Calculated properties

| crystal | symmetry | functional | calculated least direct gap [eV] |
|---|---|---|---|
| Mg3MoAs2S2 | P63/mmc | HSE06 hybrid DFT | 1.12 |
| rhombohedral gold scandium sulfide (AuScS2) | #166 | HSE06 hybrid DFT | 3.10 |